Calculated properties

Compound, Space group, Case, Functional, Electron affinity [eV]
GaAl4PSb4, "Imm2, #44", "(100) surface plane, 6.4 Å thin film", r2SCAN, 4.86
CaAgAsO4, I-4, "(100) surface, 8.4 Å film", HSE06, 3.39